Calculated properties

In₄P₂AsSb in No. 156, at p = 2 GPa | r2SCAN+D3(BJ) | calculated band gap E_g: 0.0 eV
BeZnS₂ in No. 115 | LC-ωPBE (remark: doubtful: it includes the strain energy of another functional's geometry) | energy of mixing ΔE_mix (reference states: ZnS and BeS, both in space group F4̄3m): 33.19 meV/atom
FeCo2In3Ga in C2/m | HISS | calculated band gap E_g: 0.0 eV
Ta8AlGaGe2 in P422, +2.4% biaxial strain in the (001) plane | PBEsol | atomic volume: 17 Å3/atom
NiRe2O8 in P-3m1, +2% biaxial strain in the (0001) plane | HSE06 | calculated band gap E_g: 5.0 eV
RbLiCdTe₂ in No. 119 | LDA | orientationally averaged effective hole mass (harmonic average): 0.325 m₀
Ta₂W₃Ti₄ in No. 164 | BEEF-vdW (remark: doubtful) | density of electronic states g(E) within roughly 0.2 eV on either side of the Fermi level: 1.731 states/eV per atom
La₂AuCu in No. 225 | HSE06 | calculated band gap E_g: 0.0 eV
Be2SeTe in I-42d, +2.25% biaxial strain in the (100) plane, other dimensions held | r²SCAN | mean NN distance: 2.337 Å | minimum first-shell distance around Te: 2.465 Å | maximum distance from Te to its first-shell neighbors: 2.469 Å
K₃VO₄ in No. 121, (001) in-plane biaxial strain of +1% | LC-ωPBE | calculated band gap E_g: 10.6 eV
LuInAl2O6 in P-3m1 | mBEEF | atomic volume: 11 Å3/atom
Ga₂SbSe in No. 166 | HSE06 | calculated band gap E_g: 0.0 eV
PdNi₂ZnCd₂ in No. 107 | PBEsol | atomic volume: 14 Å3/atom
Al₅C₃N in No. 186, uniaxial [112̄0] strain of -0.5% | HSE06 | calculated min. direct gap: 2.538 eV
PbO in Pnma, -3% biaxial strain in the (100) plane | r2SCAN+rVV10 | calculated band gap E_g: 1.9 eV; vs experiment: unstrained PbO (litharge (α, tetragonal), P4/nmm): band gap = 1.9 eV
RbAu5 in P6/mmm | r²SCAN | ρ_0 × λ (∥ c): 14.41 10⁻¹⁶ Ω m²
PtPd₂Si₂ in No. 127 | r²SCAN | crystal density: 10.77 g/cm3 | mean NN distance: 2.504 Å | a: 6.377 Å | unit-cell parameter c: 3.518 Å | average of the 13 shortest interatomic distances from the Pd site: 2.843 Å
Ti₂MoNi in No. 123 | PBEsol | K_0: 175 GPa
MgZr₂C in No. 194 | PBEsol | E_form: -0.5 eV/atom
BaCaGe4O10 in P1 | HSE06 (remark: doubtful: it includes the strain energy of another functional's geometry) | energy of mixing ΔE_mix (reference states: CaGe₂O₅ and BaGe₂O₅, both in space group P1̄): 8.527 meV/atom
GaAl₅P₅As in No. 8 | PBEsol | static ε_r: 11
Sr₂CaO₃ in No. 164, (0001) in-plane biaxial strain of -0.5% | PET-OMat-S (machine-learned potential) | strain energy: 0.479 meV/atom | mean in-plane stress (negative in compression): -0.940 GPa
CdHgZnTe₃ in No. 44 | LDA | calculated min. direct gap: 0.319 eV
NaInS₂ in No. 164 | PET-MAD-S 1.6 (machine-learned potential) | modulus of rigidity (Hill average): 25.02 GPa | Young's modulus (Voigt–Reuss–Hill average): 64.46 GPa | c11: 104.8 GPa | c12: 43.60 GPa | c13: 19.56 GPa | c33: 88.20 GPa
ZrPtGe in No. 216 | MACE-MPA-0 (machine-learned potential) | K_0: 164 GPa
Si₄C₃Ge in No. 215, (001) in-plane biaxial strain of +1% | r²SCAN | crystal density: 3.580 g/cm3 | mean NN distance: 2.002 Å | minimum first-shell distance around C: 1.972 Å | maximum distance from C to its first-shell neighbors: 1.976 Å | (001) out-of-plane strain: -0.688 %
Ta₄ZnGeC₂ in No. 187 | PBEsol | E_form: -0.5 eV/atom
InGeGaTe₃ in No. 107 | r2SCAN+SOC | atomic volume: 28 Å3/atom
Ca3PbF8 in Pm-3m, -0.8% biaxial strain in the (001) plane | r²SCAN | static ε_r: 10
TlAsF₆ in No. 148, (112̄0) in-plane biaxial strain of -1.5% | r²SCAN | static ε_r: 8
Sc2RuPd in Fm-3m | PET-OMat-S (machine-learned potential) | E_form: -0.8 eV/atom
BaSrMgMoO₆ in No. 216, at p = 20 GPa | HSE06 | calculated min. direct gap: 3.666 eV